Computed values

At the TM level, RuCu₃Al₄ (space group P4/mmm) shows an average volume per atom of 12.9 A^3/atom.

According to N12, FeCo₂Pt₄Ni (space group P2/m) (+1% (100) biaxial strain, out-of-plane dimension fixed) has a DOS within ~0.2 eV of E_F of 1.191 states/eV per atom, a spin polarization near E_F of -62.05 % and a maximum local spin moment of 2.803 Bohr magnetons.

According to PBEsol, ordered Al₀.₅Ga₀.₅B₂ (space group Fddd) has a computed energy band gap of 0.00 eV.

At the PET-MAD-S 1.6 (machine-learned potential) level, chalcopyrite CuAlS₂ (space group I4̄2d) (-1% isotropic strain within the (001) plane) shows an E_strain of 1.029 meV/atom and an average in-plane stress (tensile positive) of -0.901 GPa.